[r2SCAN] monoclinic SrZnGe2O6 in No. 15: effective mass of electrons = 0.39 m0
[r²SCAN+U] monoclinic V(PO4)F in No. 15: effective mass of electrons = 2.60 m0
[r²SCAN+rVV10] tetragonal KPdPS4 in No. 136: effective mass of electrons = 0.80 m0
[r2SCAN] RaPtTeO6 in P312: effective mass of electrons = 1.80 m0